Cl₆Fr₂ScTl (space group Fm3̄m, #225)
functional: HSE06
B0: 18 GPa

AgBaGe₃ (space group Fmm2, #42)
functional: HSE06
DOS within ~0.4 eV of EF: 0.231 states/eV per atom
maximum phonon frequency at Γ (simulation cell): 206.9 cm-1

Ge₂Si₄Ti₂V (space group C222, #21)
functional: r²SCAN
total EPC strength λ: 0.248
conduction-electron mean free path at room temperature: 12.19 nm

GaIr₃Ti₂ (space group P4/mmm, #123)
functional: r²SCAN
mean atomic volume: 14.7 Å³/atom